r²SCAN gives an O atom (bonded to 2 In and 1 Ga; 3.83 Å from the defect) at an O vacancy holding one H (charge +1; as H on metal; the missing O was bonded to 2 In and 1 Zn; nearest metals In at 2.0 Å, In at 2.2 Å, Zn at 2.6 Å, Ga at 3.4 Å and Ga at 3.6 Å) in a-InGaZnO4 (remark: such values missed their lab check; a learned potential made the glass; includes a lasting rearrangement of the glass) a quadrupole coupling C_Q of ¹⁷O of 3.32 MHz and a field-gradient asymmetry η of 0.67.